{"compound": "GeV4S8", "space_group": "F-43m", "method": "r²SCAN", "average spin moment per V atom including induced moments [Bohr magnetons]": 1.55}
{"compound": "TaNi2Pt", "space_group": "I-4m2", "method": "r²SCAN", "tantalum electric field gradient (Vzz) [×10²¹ V/m²]": -6.15, "ηQ(Ta)": 0.00, "abs(CQ) for Ta [MHz]": 472, "max. NQR freq. (Ta) [MHz]": 101}
{"compound": "monoclinic Cs2USe3", "space_group": "No. 12", "method": "r2SCAN+rVV10 shifted to the HSE06 gap", "static index of refraction (electronic only)": 2.16, "ion-clamped dielectric constant": 4.66, "real refractive index (589 nm)": 2.29, "long-wavelength refractive-index anisotropy": 0.080, "Δn at 589 nm": 0.138, "photon energy at which the direct absorption coefficient reaches 1 μm⁻¹ [eV]": 2.45}
{"compound": "tetragonal MnFe2Rh", "space_group": "No. 119", "method": "r²SCAN", "formation energy [eV per atom]": -0.07}